First-principles data

Calculations on Hf3NbBi2P2 (P3m1, no. 156) with DFT-HSE06 yield a theoretical bandgap of 0.00 eV.
With LAK, we obtain for HfNb3S6 (R-3, no. 148) a volume per atom of 22.5 Å^3/atom.
Calculations on ilmenite-type ZnSiO3 (R-3) (-2.25% uniaxial strain along [1-100]) with rigid-ion Morse (force field) (remark: without LO-TO splitting) yield a highest phonon wavenumber at q = 0 (without LO–TO splitting) of 928 1/cm.
With MS2, we obtain for GaAlP2 (P-4m2, no. 115) an E_f of -0.59 eV per atom.
Calculations on SbTeS2 (P1) (on the lattice of AsTeS2) with evGW@r2SCAN yield a theoretical bandgap of 1.19 eV.
Calculations on Cd5AuAg2 (Immm, no. 71) with r2SCAN+SOC yield an electronic density of states near the Fermi level (within about 0.4 eV) of 0.245 states/eV per atom.
With AM05, we obtain for MoWO6 (P4/n, no. 85) a CBM effective mass of 0.23 m_e.
Calculations on SrAlGa4 (P6/mmm, no. 191) with DFT-r2SCAN yield a volume per atom of 20.5 Å^3/atom.
With HLE17, we obtain for Ba2AlTaO6 (Fm-3m, no. 225) (at 5 GPa) a theoretical minimum direct band gap of 3.792 eV.
With PET-OMat-S (machine-learned potential), we obtain for Au3Ag (Pmm2, no. 25) (at 1.5 GPa) a volume per atom of 17.7 Å^3/atom.
With HSE12s, we obtain for Mn2N (P6_3/mmc, no. 194) (+2.4% biaxial strain in the (0001) plane) a volume per atom of 9.1 Å^3/atom.
With DFT-PBEsol, we obtain for B2NP (P-4m2, no. 115) a modulus of rigidity (Hill average) of 214.9 GPa, a polycrystalline Young's modulus (Hill) of 492.6 GPa, a c11 of 516.6 GPa, a c12 of 39.50 GPa and a c13 of 118.7 GPa.
With DFT-r2SCAN, we obtain for YSc2In3Te6 (C2/m) an E_f of -1.06 eV per atom.
With r2SCAN+D3(BJ), we obtain for Al2S2IBr (Cm) (+1.2% shear strain between [010] and [100]) (remark: without LO-TO splitting) a highest phonon wavenumber at q = 0 (without LO–TO splitting) of 493 1/cm.
With DFT-r2SCAN, we obtain for NiSn (P63/mmc) (on the lattice of IrSn) a lowest optical phonon frequency at Γ (imaginary shown as negative) of 101.5 1/cm.
Calculations on Cd4SnTe5 (Immm, no. 71) with rVV10 yield an electronic density of states near the Fermi level (within about 0.2 eV) of 0.200 states/eV per atom.